Calculated properties

Within DFT-PBEsol, Au substituting for Cu in Zr5CuSb3 (space group P63/mcm) (1 in 4) is found to have an energy of substitution of -0.46 eV.